Cu₃Pt on Cu(111) at 150 °C and −2% strain by RPBE harmonic vibrations -> C–O stretching frequency of atop CO 2052 cm-1
Rh₃Cu on Ru(0001) at 250 °C and −1.7% strain by RPBE harmonic vibrations -> C–O stretching frequency of atop CO 2022 cm-1